{"compound": "Mn₂Pd₆Ru", "space_group": "Fmmm", "method": "DFT (PBEsol)", "remark": "doubtful", "net spin moment [μB per atom]": 0.71}
{"compound": "AlB2-type B₂Mn", "system": "+3.38% shear strain between [1-100] and [0001]", "method": "PBEsol+SOC", "net spin moment [μB per atom]": 0.00, "measured": "unstrained B2Mn (AlB2 type, P6/mmm): saturation moment per atom = 0.0833 μB (bulk magnetic measurements)"}
{"compound": "CaCl₆Cu", "space_group": "R3̄", "method": "GAM", "net spin moment [μB per atom]": 0.17}
{"compound": "S₃SeSnV", "space_group": "Ima2", "system": "-2% biaxial strain in the (001) plane", "method": "DFT (r2SCAN)", "net spin moment [μB per atom]": 0.17}
{"compound": "AlFeTl", "space_group": "I4mm", "method": "PBEsol+SOC", "net spin moment [μB per atom]": 0.40}
{"compound": "Co₃Mn₂Sn", "space_group": "Cmmm", "method": "optPBE-vdW", "net spin moment [μB per atom]": 1.50}
{"compound": "Co₇Ni", "space_group": "Fm3̄m", "method": "WC", "net spin moment [μB per atom]": 1.50}
{"compound": "FeMn₂Pd₆", "space_group": "Fmmm", "system": "+4.5% shear strain between [100] and [010]", "method": "EV93", "remark": "not the ground state", "net spin moment [μB per atom]": 1.41}
{"compound": "Cr5Al2CN2", "space_group": "R-3m", "system": "spins ferromagnetic", "method": "DFT (LDA)", "net spin moment [μB per atom]": 0.40}
{"compound": "FeInY", "space_group": "C2/m", "system": "at 8 GPa", "method": "DFT (PBEsol)", "net spin moment [μB per atom]": 0.13}
{"compound": "Ru4Fe2NiAl7", "space_group": "C2/m", "method": "DFT (PBEsol)", "net spin moment [μB per atom]": 0.19}
{"compound": "AlAu₂Ti", "space_group": "P4/mmm", "method": "hybrid DFT (HSE06)", "net spin moment [μB per atom]": 0.28}
{"compound": "O₈RhSSe", "space_group": "Cm", "method": "HSE06+D3(BJ)", "net spin moment [μB per atom]": 0.09}
{"compound": "AlGaIr₄Ni₂", "space_group": "P4/mmm", "method": "hybrid DFT (HSE06)", "net spin moment [μB per atom]": 0.53}
{"compound": "FeIr7", "space_group": "Fm-3m", "method": "optB88-vdW", "remark": "not the ground state", "net spin moment [μB per atom]": 0.40}
{"compound": "Co₂P₂U", "space_group": "P4/nmm", "method": "DFT (r2SCAN)", "net spin moment [μB per atom]": 0.48}
{"compound": "Fe₂O₃Pr₂Se₂", "space_group": "I4/mmm", "system": "-3% biaxial strain in the (001) plane", "method": "DFT (PBEsol)", "net spin moment [μB per atom]": 1.09}
{"compound": "CoMn₂Ni₃Pt₂", "space_group": "Amm2", "method": "DFT (r2SCAN)", "net spin moment [μB per atom]": 1.54}
{"compound": "Cr₄Se₈Zr", "space_group": "P3̄m1", "method": "DFT (PBEsol)", "net spin moment [μB per atom]": 0.83}
{"compound": "Ir₃Mn₄PtSn₄", "space_group": "P4̄3m", "system": "spins up-up-down-down", "method": "optPBE-vdW", "net spin moment [μB per atom]": 0.00}
{"compound": "BaCo₂Si", "space_group": "P6₃/mmc", "system": "-3.6% biaxial strain in the (0001) plane", "method": "DFT (PBEsol)", "net spin moment [μB per atom]": 0.19}
{"compound": "L12 Pd₃V", "method": "DFT (LDA)", "net spin moment [μB per atom]": 0.30}
{"compound": "NbCo3NiAg", "space_group": "Cm", "system": "Cm order with 42% unlike pairs", "method": "optPBE-vdW", "remark": "doubtful", "net spin moment [μB per atom]": 0.25}
{"compound": "Au₆HfMn", "space_group": "C2/m", "method": "hybrid DFT (HSE06)", "net spin moment [μB per atom]": 0.58}
{"compound": "AsOSiV", "space_group": "Pmma", "method": "PBEsol+SOC", "net spin moment [μB per atom]": 0.33}
{"compound": "Pu2O2S", "space_group": "P-3m1", "system": "+2.4% uniaxial strain along [0001], other dimensions held", "method": "hybrid DFT (HSE06)", "net spin moment [μB per atom]": 2.00}
{"compound": "Al₂Fe₆O", "space_group": "Fm3̄m", "system": "spins parallel", "method": "DFT (PBEsol)", "remark": "doubtful", "net spin moment [μB per atom]": 0.86}
{"compound": "CrLaO₄", "space_group": "I4₁/a", "system": "on the lattice of LaMoO4", "method": "DFT (r2SCAN)", "net spin moment [μB per atom]": 0.17}
{"compound": "BiCrSe₂", "space_group": "R3̄m", "method": "HISS", "net spin moment [μB per atom]": 0.00}
{"compound": "FeZn₆", "space_group": "Fm3̄m", "system": "spins ferromagnetic", "method": "AM05", "net spin moment [μB per atom]": 0.16}
{"compound": "BCo₂", "space_group": "I4/mcm", "system": "+2.4% biaxial strain in the (001) plane, other dimensions held", "method": "DFT (LDA)", "net spin moment [μB per atom]": 0.54, "measured": "unstrained BCo2 (I4/mcm): saturation moment per atom = 0.507 μB (printed per 3d atom)"}
{"compound": "C₂NiW₂", "space_group": "P4/mbm", "method": "DFT (PBE)", "net spin moment [μB per atom]": 0.00}